DFT results

| crystal | symmetry | case | theory | remark | result |
|---|---|---|---|---|---|
| YScTaNbO8 | P2 | - | TPSS | doubtful | m_h* (harmonic average over directions) 2.729 m0 |
| ordered CaI1.5Br0.5 | #12 | - | PBEsol | - | m_h* (harmonic average over directions) 0.804 m0; enthalpy of mixing ΔH_mix from the Pnnm end members CaBr2 and CaI2 6.877 meV per atom |
| WTeMoO9 | P3m1 | - | PBE | doubtful | m_h* (harmonic average over directions) 1.564 m0 |
| In2Ga3P5 | Imm2 | - | PBE | - | m_h* (harmonic average over directions) 0.175 m0; polycrystalline shear modulus in the Voigt-Reuss-Hill approximation 41.34 GPa; VRH-averaged elastic modulus E 103.2 GPa |
| CaSrZr2O6 | Amm2 | - | BLYP | doubtful | m_h* (harmonic average over directions) 1.712 m0 |
| Sc5InN6 | #12 | - | r2SCAN | - | m_h* (harmonic average over directions) 0.413 m0 |
| SrCaTiSnO6 | #82 | - | PBE | doubtful | m_h* (harmonic average over directions) 2.196 m0 |
| Sr2ZnTeO6 | #225 | - | revTPSS | - | m_h* (harmonic average over directions) 1.071 m0 |
| Na3AgSb4Se7S | Cm | - | PW91 | - | m_h* (harmonic average over directions) 0.541 m0 |
| ordered Mg0.5Hg0.5I2 | #11 | - | LDA | doubtful | m_h* (harmonic average over directions) 1.152 m0 |
| YScIn2N4 | #166 | - | LDA | - | m_h* (harmonic average over directions) 0.591 m0 |
| HfZr2TiO8 | I-4 | - | GLLB-SC | doubtful | m_h* (harmonic average over directions) 2.166 m0 |
| Bi2Te3 | R-3m | sheet, 2 layers | PBE+D3(BJ) | - | m_h* (harmonic average over directions) 0.271 m0 |
| W2MoS5Se | Cm | - | LDA | - | m_h* (harmonic average over directions) 0.789 m0 |
| Al2InB3N6 | Cm | - | PBEsol | doubtful | m_h* (harmonic average over directions) 0.810 m0 |
| ordered MoS1.5Te0.5 | #8 | freestanding sheet, number of layers: 2 | r²SCAN+D3(BJ) | - | m_h* (harmonic average over directions) 1.661 m0 |
| ordered W0.5Mo0.5Se2 | #59 | - | PBE+D3(BJ) | - | m_h* (harmonic average over directions) 0.894 m0 |
| Na4Se5S | Cm | - | PBEsol | - | m_h* (harmonic average over directions) 0.406 m0; enthalpy of mixing ΔH_mix from the Cmc21 end members Na2S3 and Na2Se3 18.22 meV per atom |
| Al2InGa3N6 | #12 | - | PBE | - | m_h* (harmonic average over directions) 0.567 m0; polycrystalline shear modulus in the Voigt-Reuss-Hill approximation 118.2 GPa; VRH-averaged elastic modulus E 298.2 GPa; highest phonon frequency at q = 0 for the cell used in the calculation 660.9 cm⁻¹; enthalpy of mixing ΔH_mix from the R-3m end members InGaN2 and AlGaN2 52.96 meV per atom; Hill-averaged Poisson ratio 0.262 |
| Zr3SnSi4S2O14 | #6 | - | LDA | - | m_h* (harmonic average over directions) 1.366 m0; enthalpy of mixing ΔH_mix from the Cm end members Zr2Si2SO7 and Sn2Si2SO7 -13.39 meV per atom |
| ordered SnS0.5Se1.5 | #8 | - | r²SCAN+D3(BJ) | doubtful | m_h* (harmonic average over directions) 0.495 m0 |
| Cs2Zn2Cl3Br3 | #187 | - | PBE | doubtful | m_h* (harmonic average over directions) 1.052 m0 |
| SnGeSe2 | P21/m | - | GLLB-SC | - | m_h* (harmonic average over directions) 0.267 m0 |
| Mg2CdZnSO3 | #6 | - | r2SCAN | - | m_h* (harmonic average over directions) 0.603 m0 |
| 2H-WSSe | P63mc | sheet, 1 layer | r²SCAN+D3(BJ) | doubtful | m_h* (harmonic average over directions) 0.438 m0 |
| SnGeSSe | Pm | - | LDA | - | m_h* (harmonic average over directions) 0.614 m0 |
| InGa2N3 | #8 | - | PBE | - | m_h* (harmonic average over directions) 0.236 m0 |
| Al4AsP2Sb | #25 | - | PBE | - | m_h* (harmonic average over directions) 0.374 m0; polycrystalline shear modulus in the Voigt-Reuss-Hill approximation 39.63 GPa; VRH-averaged elastic modulus E 99.66 GPa; highest phonon frequency at q = 0 for the cell used in the calculation 387.9 cm⁻¹; enthalpy of mixing ΔH_mix from the Pmm2 end members Al4As3Sb and Al4P3Sb 8.444 meV per atom |
| ZrSnSi2O8 | Immm | - | PBE | - | m_h* (harmonic average over directions) 1.657 m0; polycrystalline shear modulus in the Voigt-Reuss-Hill approximation 118.3 GPa; VRH-averaged elastic modulus E 302.1 GPa; highest phonon frequency at q = 0 for the cell used in the calculation 832.2 cm⁻¹; enthalpy of mixing ΔH_mix from the Cmmm end members SnSiO4 and ZrSiO4 7.624 meV per atom |
| Pb4CdSTe4 | R3m | - | r2SCAN | - | m_h* (harmonic average over directions) 0.252 m0 |
| Mg8S6SeTe | #8 | - | PBE | - | m_h* (harmonic average over directions) 0.580 m0 |
| ordered Sc0.5In0.5N | #166 | - | PBEsol | - | m_h* (harmonic average over directions) 0.404 m0; polycrystalline shear modulus in the Voigt-Reuss-Hill approximation 121.4 GPa; VRH-averaged elastic modulus E 302.3 GPa; c11 384.1 GPa; c12 113.4 GPa |